{"compound": "hydroxylated bixbyite In2O3(111) with 3.4×10¹⁴ cm⁻² bridging OH groups", "system": "reaction O-In(NMe2)2* + H2O → O-In(NMe2)(OH)* + HNMe2 (co-reactant's ligand exchange; following O-H* + In(NMe2)3 → O-In(NMe2)2* + HNMe2; the grafted In is bonded to two O of the surface), in-plane supercell area 1.78 nm²", "method": "r2SCAN+rVV10", "interatomic distance of the newly created In-O bond in the reaction product [Å]": 2.04, "interatomic distance of the newly created H-O bond in the reaction product [Å]": 0.99}
{"compound": "hydroxylated rutile SnO2 (110) surface with terminal and bridging OH densities of 4.7 and 4.7 nm⁻² respectively", "system": "reaction O-H* + In(acac)3 → O-In(acac)2* + Hacac (first ligand exchange), in-plane supercell area 1.29 nm²", "method": "r2SCAN+rVV10", "remark": "sensitive to the slab's thickness", "interatomic distance of the newly created In-O bond in the reaction product [Å]": 2.14}
{"compound": "α-cristobalite SiO2(101) with 4.9 single silanols per nm²", "system": "reaction La-O-H* + InMe3 → La-O-InMe2* + CH4 (next cycle's ligand exchange; following O-H* + LaCp3 → O-La(C5H5)2* + CpH and then O-La(C5H5)2* + H2O → O-La(C5H5)(OH)* + CpH and then O-La(C5H5)(OH)* + H2O → O-La(OH)2* + CpH; the grafted La is bonded to two O and two OH of the surface), 1.63 nm² cell", "method": "r2SCAN+rVV10", "remark": "the reference surface relaxed to a lower form; the starting fragment isn't quite the equation's", "In–O interatomic distance for the new bond in the product structure [Å]": 2.12}